DFT results

Task: estimate the DFT (r2SCAN) result for MoNb4Si3C8 in P3m1 (ε_biax = +0.8% in the (0001) plane).
Answer: energy difference ΔE with respect to the unstrained lattice 1.737 meV per atom and half-trace of the in-plane stress tensor (compression negative) 2.939 GPa

Q: What does MACE-MPA-0 (machine-learned potential) give for AlCuAgMn in F-43m (ε_biax = -2% in the (001) plane)?
A: The energy difference ΔE with respect to the unstrained lattice is 1.060 meV per atom and the half-trace of the in-plane stress tensor (compression negative) is -0.447 GPa.

Q: What does DFT (PBEsol) give for Ga6InAs3Sb4 in R3m (ε_biax = -3% in the (0001) plane)?
A: The energy difference ΔE with respect to the unstrained lattice is 19.80 meV per atom and the half-trace of the in-plane stress tensor (compression negative) is -4.001 GPa.

Task: estimate the DFT (PBEsol) result for Ga (gallium) in R-3m (ε_biax = -1.5% in the (0001) plane) (remark: doubtful).
Answer: energy difference ΔE with respect to the unstrained lattice 3.642 meV per atom

Q: What does DFT (PBEsol) give for Ca4Sn2S3O5 in Pm (-0.5% biaxial strain in the (001) plane)?
A: The energy difference ΔE with respect to the unstrained lattice is 0.489 meV per atom and the half-trace of the in-plane stress tensor (compression negative) is -0.742 GPa.

Q: What does DFT (r2SCAN) give for TiAgGa in P63/mmc (+1.5% biaxial strain in the (0001) plane) (remark: doubtful)?
A: The energy difference ΔE with respect to the unstrained lattice is 5.900 meV per atom.

Q: What does DFT (r2SCAN) give for CdCu2O4 in I41/a (ε_biax = +3% in the (001) plane)?
A: The energy difference ΔE with respect to the unstrained lattice is 10.90 meV per atom and the half-trace of the in-plane stress tensor (compression negative) is 5.216 GPa.

Task: estimate the PET-OMat-S (machine-learned potential) result for Nb5Ba2O9 in P4/mmm (ε_biax = +3% in the (001) plane).
Answer: energy difference ΔE with respect to the unstrained lattice 25.82 meV per atom and half-trace of the in-plane stress tensor (compression negative) 9.278 GPa

Q: What does MACE-MPA-0 (machine-learned potential) give for Al2PAs in Pmn21 (-1.2% uniaxial strain along [010])?
A: The energy difference ΔE with respect to the unstrained lattice is 1.033 meV per atom and the uniaxial tensile stress (negative in compression) is -1.230 GPa.

Task: estimate the PET-MAD-S 1.6 (machine-learned potential) result for pyrite-type GeN2 (under uniaxial strain of -1% in the [111] direction).
Answer: energy difference ΔE with respect to the unstrained lattice 1.434 meV per atom and uniaxial tensile stress (negative in compression) -5.312 GPa

Q: What does PET-OMat-S (machine-learned potential) give for layered perovskite strontium orthotitanate (under uniaxial strain of +4.5% in the [110] direction)?
A: The energy difference ΔE with respect to the unstrained lattice is 15.15 meV per atom and the uniaxial tensile stress (negative in compression) is 7.590 GPa.

Q: What does N12 give for Al2In3Sb2As3 in Imm2 (+3% biaxial strain parallel to (010), zero out-of-plane strain)?
A: The energy difference ΔE with respect to the unstrained lattice is 18.78 meV per atom and the half-trace of the in-plane stress tensor (compression negative) is 3.382 GPa.

Task: estimate the DFT (r2SCAN) result for Cu5NiPt4 in P4/mmm (ε_biax = +2% in the (001) plane).
Answer: energy difference ΔE with respect to the unstrained lattice 2.651 meV per atom and half-trace of the in-plane stress tensor (compression negative) 1.825 GPa

Task: estimate the DFT (PBEsol) result for In5BAs6 in Pm (+2% biaxial strain in the (001) plane, other dimensions held).
Answer: energy difference ΔE with respect to the unstrained lattice 7.730 meV per atom and half-trace of the in-plane stress tensor (compression negative) 2.587 GPa

Task: estimate the EAM (force field) result for Pd3Ni3Co2 in P2/m (under uniaxial strain of -2% in the [010] direction).
Answer: energy difference ΔE with respect to the unstrained lattice 2.466 meV per atom and uniaxial tensile stress (negative in compression) -3.263 GPa

Task: estimate the DFT (r2SCAN) result for InZr3N in Pm-3m (under uniaxial strain of -1% in the [001] direction) (remark: doubtful).
Answer: energy difference ΔE with respect to the unstrained lattice -1.842 meV per atom